We ran LC-ωPBE on a Ge dangling bond (backed by two Si and one Ge) near the interface of SiO2 on relaxed Si0.5Ge0.5(001) (0.9 Å into the Si0.5Ge0.5 from interface 1, total charge 0, reaction: Ge• + HCl → Ge-Cl + H) (remark: one path at one site in one model; an end point may not be fully relaxed; not checked against measurements) and found that its reaction energy at infinite separation of reactants and products is 1.06 eV.